Calculated properties

r2SCAN+rVV10 gives a free-standing (111) slab of polar orthorhombic (Pca21) ZrO₂ with 8 cation layers (c as the polar axis, uptake of 4 H₂O per surface in a 46 Å² cell) (remark: not checked against measurements) an average M–O_3c bond length on the negative polar face of 2.11 Å, an average net Bader charge of O with 3 cation neighbors at the P− surface of -1.32 e, an average M–O_4c bond length on the negative polar face of 2.19 Å, an average net Bader charge of O with 4 cation neighbors at the P− surface of -1.35 e, an average M–OH bond length for OH attached to 1 metal center at the P− surface of 2.10 Å and an average Bader charge of OH coordinated to 1 cation on the negatively polarized surface of -0.68 e.
r2SCAN+rVV10 gives SiHCl3 adsorbed on fluorinated α-Al2O3(0001), with 15.3 bridging F per nm² (coverage 0.73 per nm², intact) an E_def,surf of 0.00 eV, an energy cost of distorting the adsorbate from its free geometry to its adsorbed geometry of 0.00 eV, an E_int between the deformed adsorbate and surface of -0.32 eV, a nonlocal dispersion contribution to the adsorption energy of -0.25 eV, a ZPE change on adsorption of 0.01 eV and an ω_max of the adsorbate (harmonic) of 2301 1/cm.
r2SCAN+rVV10 gives the reaction Ge-H* + SiMe3(NMe2) → Ge-SiMe3* + HNMe2 (SiMe3(NMe2) = (dimethylamino)trimethylsilane) on hydrogen-passivated Si₀.₅Ge₀.₅(100)-(2×1) surface with a single H on every dimer atom (A = 1.22 nm² per cell) (remark: not checked against measurements; one random arrangement of the alloy) an energy change of reaction from isolated reactants to adsorbed products of -0.39 eV, an overall reaction energy, separated reactants to separated products of -0.07 eV and a byproduct desorption energy, E_des of 0.31 eV.
TASK gives interstitial H near the a-SiO₂/a-InGaZnO₄ interface in structure model 2 (depth of 5.0 Å in amorphous SiO₂ from interface 2, 1 O neighbor(s) in charge state +1, 1 Si neighbor(s) in charge state -1) (remark: one site in one model; shallow levels aren't counted) a thermodynamically stable charge state for all Fermi levels in the gap of amorphous InGaZnO₄ of 1 e.
HSE06-D3(BJ)//r2SCAN+rVV10 gives the reaction O-[C4H12NSi]* + Ti(NMe2)4 → O-Ti(NMe2)3* + [C4H12NSi]NMe2 (Ti(NMe2)4 = tetrakis(dimethylamido)titanium) at a full inhibitor layer of bis(dimethylamino)dimethylsilane (bound by SiMe2(NMe2)2 + H* → SiC4H12N* + C2H7N; 2.1 per nm²) on amorphous SiO₂ with 4.1 OH per 100 Å² of surface (A = 1.45 nm² per cell) (remark: not checked against measurements; one patch of a glass that a learned potential made; the slab has a lower form) an energy change of reaction from isolated reactants to adsorbed products of 0.71 eV and an overall reaction energy, separated reactants to separated products of -0.25 eV.
DFT-r2SCAN gives polar orthorhombic (Pca21) ZrO2 with Fe on 6.25% of the cation sites and compensating vacancies on 1.56% of the O sites (stress-free, one quasi-random Zr30Fe2O63 cell, single domain, axis 1 the long one and 3 along the polarization as counted from fluorite) (remark: not checked against measurements) an elastic stiffness constant C11 of 323 GPa, an elastic stiffness constant C22 of 374 GPa, an elastic stiffness constant C33 of 380 GPa, an elastic stiffness constant C23 of 128 GPa, an elastic stiffness constant C13 of 98 GPa and an elastic stiffness constant C12 of 127 GPa.
B2GP-PLYP-D3(BJ)//ωB97X-D3(BJ) predicts that the gas-phase dissociation CdBr → Cd + Br (remark: not checked against measurements) has a bond dissociation energy at 0 K of 1.44 eV.
RPBE//rev-vdW-DF2 predicts that the reaction Al(CH3)3F* → Al(CH3)2F* + CH3* on Al-terminated Al3Ta(110) has an Ea from the adsorbed reactant of 0.28 eV.
DFT-r2SCAN predicts that Zr at the Σ3 (111)[1-10] symmetric tilt grain boundary in bcc Mo (most stable site, one solute atom per 0.69 nm²) has a nearest Mo neighbor distance of the Zr solute of 2.74 Å, a QTAIM charge of the Zr solute of 1.29 e and a volume of the Voronoi polyhedron around the Zr solute of 18.6 Å³.
BEEF-vdW on rev-vdW-DF2 geometries predicts that an ordered monolayer of the thiol C12H26S (R-SH → RS* + H*, R = dodecyl, H* on a surface anion) on clean AlN(10-10) (4.32 × 10¹⁴ molecules/cm², 2 per cell) (remark: this kind of calculation missed its lab check; such changes were mostly too negative) has a work function change upon coating (vacuum level shift, no band bending) of -0.30 eV.
r2SCAN+rVV10 predicts that the reaction SiH2* → SiH* + H* (decomposition of an adsorbed fragment; the group's H moves to a surface Si atom that is two bonds from its site) bridging the two atoms of one dimer (Si and Si) on otherwise clean Si(001)-2×1, with one C atom just under the site (2.36 nm² cell) has a bond distance of the new H-Si bond in the product state of 1.50 Å.
transition-state theory on optB88-vdW//r2SCAN+rVV10 gives the reaction O-H* + MoO2Cl2 → O-MoO2Cl* + HCl at a full inhibitor layer of 3-hexyne (bound by hexyne + H* → C6H11*; 2.7 per nm²), less one molecule per cell, on amorphous MoO₃ with 4.1 OH/nm² (model of the native oxide on Mo) (1.46 nm² surface unit cell, gas-phase pressure of 10 Pa) (remark: not checked against measurements; from a constrained structure, not a true saddle; one patch of a glass that a learned potential made; the products lie above the transition state; with estimated vibrations) an Arrhenius activation energy of the reaction from the adsorbed state at 400 °C of 0.72 eV, a log10 of the first-order rate constant for reaction of the adsorbed species, in s⁻¹, at 400 °C of 7.9 and a log10 of the fraction of impinging molecules that react at 400 °C of -4.8.